DFT results

| Crystal | Case | Theory | Remark | Result |
|---|---|---|---|---|
| Ru(0001), with a quarter layer of O in hcp hollows (2×2) | surface Ru atom (bonded to 9 Ru, and to Cl of the adsorbate; 1.2 Å below the adsorbate-free surface's top heavy atom) beside intact adsorbed HCl, coverage 0.99 per nm² | RPBE ΔSCF on r2SCAN+rVV10 geometries | at best metastable, as a reacted form is lower | core-level Ru 3d5/2 binding energy (from the Fermi level, calibrated to one measured line) 279.63 eV; core-level Ru 3d5/2 binding-energy shift (relative to the substrate's own line) -0.36 eV |
| clean RuAl(110) | surface Ru atom (bonded to 6 Al and 4 Ru, and to 2 Cl of the adsorbate; 0.1 Å above the adsorbate-free surface's top heavy atom) beside reacted PCl3 (split into P (on Al and Ru) and 3 × Cl (on Al and Ru)), coverage 1.00 per nm² | PBEsol ΔSCF on r2SCAN+rVV10 geometries | its lab check passed, but had no case like this; its calibration, in a metal, may not carry over; other products may be lower | core-level Ru 3d5/2 binding energy (from the Fermi level, calibrated to one measured line) 278.77 eV |